Simulation summary

At the r2SCAN+rVV10 level, SnAu₂AgTe₄ (I-42m) shows a reflectance trough wavelength of 610 nm and a dip reflectance of 25 %.
At the DFT-r2SCAN level, GaAu₃Mg (Pmmn) shows a reflectance trough wavelength of 700 nm and a dip reflectance of 67 %.